DFT results

| crystal | functional | remark | result |
|---|---|---|---|
| Ag(111)–TiO2-ended SrTiO3(001) (cubic perovskite type) interface | r2SCAN+rVV10 with HSE06 band edges | - | Schottky barrier height for electrons 0.26 eV |
| interface of Al0.1875Ga0.8125As0.8125P0.1875 with ZnSe, coherently strained to (110)-oriented Ge | HSE06+SOC | this method failed a lab check: barrier for electrons | E_c(ZnSe) - E_c(Al0.1875Ga0.8125As0.8125P0.1875) -0.167 eV |